Within HSE06 ΔSCF on r2SCAN geometries, a complex of oxygen-site fluorine and indium-site zinc in bixbyite In₂O₃ (charge 0, on the In site with 6 O at 2.13 to 2.23 Å, atom: O with 1 Zn at 2.04 Å and 3 In at 2.16 to 2.20 Å, 2.0 Å from the defect) (remark: such values missed their lab check) is found to have a change in oxygen 1s binding energy from its perfect-crystal value of -0.32 eV. An O atom (of a hydroxyl; neighbours Ga at 1.93 Å (which has 4 O), Zn at 2.01 Å (5 O), In at 2.30 Å (6 O); H at 0.974 Å; 0.97 Å from the defect) at interstitial H (charge -1; as a hydroxyl; nearest metals Ga at 2.3 Å, Zn at 2.5 Å, In at 2.7 Å, In at 2.8 Å and Zn at 2.8 Å) in amorphous In-Ga-Zn oxide (In:Ga:Zn = 2:1:1) was studied in r2SCAN ΔSCF (remark: a learned potential made the glass; it may ionize in a larger cell; metals trap two of the electrons, and in HSE06 such forms are almost never as stable as charge +1; includes a lasting rearrangement of the glass; without the cell's charged background, about 0.2 eV higher per unit of positive charge), where its oxygen 1s core-level binding energy minus its mean value in the film without defects equals 2.30 eV. Within PBEsol ΔSCF on r2SCAN+rVV10 geometries, an O atom (in OH; bonded to H, and to C of the surface) of reacted atomic O (turned into OH (with H from the slab, on C)) on C-terminated (0001̄) surface of 4H-SiC with one hydrogen atom adsorbed on each terminal C (adsorbed at an areal density of 1.02/nm²) (remark: not checked against measurements; other products may be lower) is found to have an O 1s core-level shift with respect to O bound to 2 H atoms in gaseous H₂O of -3.81 eV. Within HSE06 ΔSCF on HSE06+D3(BJ) geometries, an O atom (bonded to 3 Al at 1.76 to 1.83 Å; 5.9 Å into the amorphous Al2O3 from the interface) in a stack of a-Al₂O₃ on monolayer WSe₂ (remark: atoms' shifts narrowly missed their lab check; one small model of the interface) is found to have an O 1s BE shift (reference: mean peak position inside the amorphous Al₂O₃ film) of 0.55 eV. Within HSE06 ΔSCF on r2SCAN geometries, an O atom (neighbours Ga at 1.86 Å (which has 4 O), Ga at 1.86 Å (4 O), Ga at 1.88 Å (4 O)) in low-density a-InGaZnO₄ (ρ = 5.24 g/cm³) (pristine structure from quench run 7) (remark: not checked against measurements; a learned potential made the glass) is found to have an oxygen 1s core-level binding energy minus its mean value in the film without defects of 0.84 eV. A hydroxyl's O at interstitial H (charge +1) in Ga-Zn-O in the amorphous phase (Ga:Zn at. ratio 1:1) was studied in LAK ΔSCF on r2SCAN geometries (remark: a learned potential made the glass; without the cell's charged background, about 0.2 eV higher per unit of positive charge; some sites include a lasting rearrangement of the glass), where its mean O 1s binding energy of 7 sites minus that of all O atoms in the defect-free film equals 1.63 eV, its lowest O 1s core-level shift among 7 sites, relative to the mean O 1s binding energy of the defect-free film equals 1.15 eV and its shift in O 1s core-electron binding energy (ΔCEBE) from the O average of the film without defects, maximum of 7 sites equals 2.11 eV. Within PBEsol ΔSCF on HSE06 geometries, an O atom (bonded to 1 H at 0.97 Å, 1 Ga at 1.86 Å and 1 In at 2.31 Å; bonded to the added H; 3.8 Å into the amorphous InGa3Zn2O8 from the interface) at a Ga vacancy with added 2 H (charge -1; 2.4 Å into the amorphous InGa3Zn2O8 from the interface) in a stack of amorphous Al2O3 on amorphous InGa3Zn2O8 (remark: atoms' shifts narrowly missed their lab check; one small model of the interface; includes a wider rearrangement of the stack) is found to have an O 1s core-level shift relative to the same atom in the defect-free structure of 0.80 eV, an initial-state component of the O 1s CLS vs. the same atom in the defect-free cell of 0.06 eV and a final-state contribution to the O 1s core-level shift relative to the same atom without the defect of 0.74 eV. Within HSE06 ΔSCF on r2SCAN geometries, hafnium-site mercury in monoclinic HfO₂ [P2₁/c, monoclinic] (charge -2, atom: O with 2 Hf at 1.96 to 2.05 Å and 1 Hg at 2.22 Å, 2.2 Å from the defect) (remark: such values missed their lab check) is found to have an O 1s binding energy shift with respect to the corresponding site in the pristine bulk of -1.00 eV and an O 1s core-level binding energy shift relative to the average over O sites in the perfect crystal of -1.26 eV.